First-principles data

| formula | symmetry | case | theory | remark | result | experimental value |
|---|---|---|---|---|---|---|
| Si4Ge3C | P-43m | - | PBEsol | - | density of states at the Fermi level 0.057 states/eV per atom | - |
| lithium nickel oxide (LiNiO2) | P4/mmm | (110) plane strained biaxially by +1.5% | WC | - | net magnetic moment 0.00 μB per atom | - |
| ordered Mg0.25Zn0.75O | P3m1 | ε_[0001] = +4.5%, uniaxial | PBEsol | without LO-TO splitting | highest zone-center phonon frequency 580 cm⁻¹ | - |
| Zr3C2 | P63/mmc | 2 GPa | PBE | - | density of states within about 0.2 eV of the Fermi level 0.216 states/eV per atom | - |
| karelianite (vanadium sesquioxide) | - | ε_[0001] = -1.5%, uniaxial | PET-OMat-S (machine-learned potential) | doubtful: it relaxed to a cell whose proportions differ from the given one's by over 8% | energy relative to the unstrained cell 1.489 meV/atom; uniaxial stress, positive in tension -2.835 GPa | - |
| Cd2Hf | Fd-3m | - | PBEsol | doubtful | density 11.06 g/cm³ | - |
| Al8MoTi3 | Imm2 | ε_[100] = -2%, uniaxial | PBEsol | - | volume 15.3 Å³ per atom | - |
| AlInPAs | P3m1 | (0001) plane strained biaxially by -0.5% | GW (G0W0 from PBE) | - | calculated smallest direct gap 1.965 eV | - |
| cubic ZrO2 | Fm-3m | at 2.5 GPa | mBJ | - | calculated band gap 4.46 eV | ZrO2 (cubic fluorite, Fm-3m) at ambient pressure: band gap 5.8 eV (indirect) |
| Ni2PtCoSi4 | Pm | ε_[100] = -0.8%, uniaxial | PBE | - | volume 12.9 Å³ per atom | - |
| indium niobate (InNbO4) | Cmmm | cell parameters taken from BiNbO4 | HSE06@PBE | - | calculated band gap 3.48 eV | - |
| CsCl | Pm-3m | -1.5% biaxial strain in the (110) plane | LDA | - | calculated smallest direct gap 4.886 eV | unstrained CsCl (Pm-3m): band gap 8.1 eV |
| tetra-auricupride (CuAu) | - | (001) plane strained biaxially by +1% | r2SCAN | - | lowest optical phonon at the zone centre (negative if imaginary) 140.5 cm⁻¹ | - |
| NiPtZr2 | Amm2 | (001) plane strained biaxially by -0.75% | PBE | - | density of states within about 0.2 eV of the Fermi level 0.584 states/eV per atom; mean Fermi velocity 3.518 10⁵ m/s | - |
| Tl2N2O3S3 | Pm | cell parameters taken from Cs2N2O3S3 | HSE06@PBE | - | calculated smallest direct gap 1.814 eV | - |
| BST50 (BaSrTi2O6) | P4/mmm | - | PBE | - | volume 12.6 Å³ per atom | - |
| AlGaN2 | Pmma | - | SevenNet-l3i5 (machine-learned potential) | doubtful: it includes the strain energy of another functional's geometry | formation energy -0.51 eV per atom | - |
| LuAP (LuAlO3) | P63/mmc | - | PBEsol | - | static dielectric constant 15.6 | LuAlO3 (hexagonal): static permittivity 10 (film, accumulation capacitance) |
| aluminum nitride (AlN) | - | ε_[0001] = +1%, uniaxial | GW (G0W0 from LDA) | - | calculated band gap 5.69 eV | unstrained AlN (wurtzite, P63mc): band gap 6.1 eV (0 K) |
| InAg3 | Cmmm | - | WC | doubtful: it includes the strain energy of another functional's geometry | energy relative to the P-6m2 structure 42.08 meV/atom | - |
| B11 CuTi | - | - | PBE | - | density of states within about 0.2 eV of the Fermi level 0.617 states/eV per atom; mean Fermi velocity 3.634 10⁵ m/s | - |
| MoW2N3 | P-6m2 | - | MACE-MPA-0 (machine-learned potential) | - | elastic constant C44 189.7 GPa | - |
| Nb2WMoSe8 | Imm2 | +1% biaxial strain in the (010) plane | r²SCAN+rVV10 | - | calculated band gap 0.00 eV | - |
| K6NI3 | Fm-3m | - | PBEsol | - | lattice constant a 11.93 Å; density 2.460 g/cm³; mean distance to the nearest neighbour 3.016 Å | - |